At the rVV10 level, Sn2SSeTe2 [Cm] shows an electronic DOS in a window of about ±0.4 eV centered on the Fermi energy of 0.427 states/eV per atom.
At the AM05 level, WN [P6_3mc] shows an electronic DOS in a window of about ±0.4 eV centered on the Fermi energy of 0.389 states/eV per atom.
At the DFT (PBE) level, Nb2TiVO8 [Cm] (biaxially strained by -0.8% in the (001) plane) shows an electronic DOS in a window of about ±0.4 eV centered on the Fermi energy of 0.372 states/eV per atom, a spin polarisation near the Fermi level of 66.07 % and a maximum local spin moment of 1.635 Bohr magnetons.
At the DFT (PBE) level, Ir3AgCu4Al8 [Cm] (-1% biaxial strain in the (100) plane) shows an electronic DOS in a window of about ±0.4 eV centered on the Fermi energy of 0.304 states/eV per atom, an elastic strain energy of 2.349 meV per atom and a mean in-plane normal stress in the tension-positive convention of -2.353 GPa.
According to PBE+D3(BJ), WSnS2Te2 [Cm] has an electronic DOS in a window of about ±0.4 eV centered on the Fermi energy of 0.362 states/eV per atom.
According to PW91, hexagonal Ta5Si3 [P63/mcm] (-1% biaxial strain in the (0001) plane) has an electronic DOS in a window of about ±0.4 eV centered on the Fermi energy of 0.614 states/eV per atom.
At the DFT (PBE) level, Ag9InAuBi [P3m1] (remark: doubtful) shows an electronic DOS in a window of about ±0.4 eV centered on the Fermi energy of 0.270 states/eV per atom.
At the LDA (VWN) level, Ta4WZrC6 [P3m1] shows an electronic DOS in a window of about ±0.4 eV centered on the Fermi energy of 0.325 states/eV per atom.
At the DFT-LDA level, NbAl5 [P6322] (remark: doubtful) shows an electronic DOS in a window of about ±0.4 eV centered on the Fermi energy of 0.507 states/eV per atom.
According to DFT (r2SCAN), NbSiC2 [Pm] has an electronic DOS in a window of about ±0.4 eV centered on the Fermi energy of 0.290 states/eV per atom.
According to DFT (PBE), arsenopyrite-type CoSb2 has an electronic DOS in a window of about ±0.4 eV centered on the Fermi energy of 0.264 states/eV per atom.
In the lab, unstrained Mn2N (orthorhombic, Pbcn) shows an ordered moment of 1.6 μB (for Mn, 120 K). At the DFT-LDA level, zeta-Mn2N ([001] axis strained uniaxially by +2.4%) shows an electronic DOS in a window of about ±0.4 eV centered on the Fermi energy of 1.047 states/eV per atom, a spin polarisation near the Fermi level of 7.93 % and a maximum local spin moment of 1.687 Bohr magnetons.
According to DFT-LDA, FeCoNi2B4 [Pmm2] (Pmm2 chemical order, 40% hetero-pairs) has an electronic DOS in a window of about ±0.4 eV centered on the Fermi energy of 0.471 states/eV per atom, a spin polarisation near the Fermi level of -6.82 % and a maximum local spin moment of 1.215 Bohr magnetons.
At the DFT (PBE) level, LiInFe4O8 [F-43m] (remark: not the ground state; doubtful: the average over energy may be far from the value at the Fermi level itself, and can even change the other way) shows an electronic DOS in a window of about ±0.4 eV centered on the Fermi energy of 0.784 states/eV per atom and a spin polarisation near the Fermi level of -0.36 %.
According to DFT (PBEsol), Si2TaGeO8 [Pmm2] has an electronic DOS in a window of about ±0.4 eV centered on the Fermi energy of 0.170 states/eV per atom.
At the DFT (PBEsol) level, SrYCoO4 [Cmcm] (Amm2 chemical order, 78% hetero-pairs) shows an electronic DOS in a window of about ±0.4 eV centered on the Fermi energy of 0.373 states/eV per atom and an energy difference ΔE with respect to the I4mm ordered configuration of 43.57 meV per atom.
At the DFT (PBEsol) level, W8CoPdSi2 [P422] shows an electronic DOS in a window of about ±0.4 eV centered on the Fermi energy of 0.526 states/eV per atom.
According to DFT (PBE), W3SnSSe7 [P3m1] (-0.8% biaxial strain in the (0001) plane) has an electronic DOS in a window of about ±0.4 eV centered on the Fermi energy of 0.167 states/eV per atom.
At the DFT (PBE) level, Co3PtNi4Si4 [Pm] (shear strain of +3.6% between the [010] and [100] directions) shows an electronic DOS in a window of about ±0.4 eV centered on the Fermi energy of 0.627 states/eV per atom, an elastic strain energy of 4.665 meV per atom and a τ of 3.657 GPa.
According to SCAN, Cu2OS [P2_1/m] has an electronic DOS in a window of about ±0.4 eV centered on the Fermi energy of 0.499 states/eV per atom.
According to optB88-vdW, Fe3Ni3Se8 [C2/m] (biaxially strained by -4.5% in the (001) plane, cell otherwise fixed) has an electronic DOS in a window of about ±0.4 eV centered on the Fermi energy of 0.730 states/eV per atom, a spin polarisation near the Fermi level of -9.28 % and a maximum local spin moment of 0.597 Bohr magnetons.
According to PW91, TaVN2 [P-6] has an electronic DOS in a window of about ±0.4 eV centered on the Fermi energy of 0.247 states/eV per atom.
At the PBE+D3(BJ) level, NbWS3Se [C2/m] (biaxially strained by -0.75% in the (100) plane) (remark: doubtful) shows an electronic DOS in a window of about ±0.4 eV centered on the Fermi energy of 0.468 states/eV per atom.
According to WC, ScAuGe [P4/nmm] has an electronic DOS in a window of about ±0.4 eV centered on the Fermi energy of 0.509 states/eV per atom.